Simulation summary

| compound | case | method | remark | initial-state Si 2p XPS shift produced by the defect at a single atomic site 0.0 Å from its center [eV] | defect-induced initial-state Si 2p binding-energy shift for one atom 2.3 Å from the defect center (lower-valued of 2 site types at that distance) [eV] | defect-induced Si 2p core-level binding energy shift (initial-state approximation, mean of 2 atoms at 2.3 Å from the defect centre, higher-valued of 2 groups there) [eV] | initial-state O 1s XPS shift produced by the defect at a single atomic site 3.5 Å from its center [eV] | initial-state O 1s XPS shift produced by the defect at a single atomic site 3.6 Å from its center [eV] | defect-induced Si 2p core-level binding energy shift (initial-state approximation, mean of 4 atoms at 3.7 Å from the defect centre) [eV] |
|---|---|---|---|---|---|---|---|---|---|
| SiO2/Si(111) interface | Si dangling bond (backed by three Si, a centre of the Pb family) (charge 0; spin moment 1 μB; 1.1 Å into the Si from the interface; nearest its centre are Si at 0.0 Å, Si at 2.3 Å and Si at 2.3 Å) in a stack | PBEsol on HSE06 geometries | atoms' shifts narrowly missed their lab check; one small model of the interface | 0.26 | 0.01 | 0.08 | 0.03 | -0.02 | 0.01 |